GGA-PBEsol run on PdCu4Zn5, (110) slab, about 8 Å thick finished: calculated band gap = 0.00 eV
HSEsol run on Sr2Au2Al in Fdd2, orthorhombic finished: calculated band gap = 0.00 eV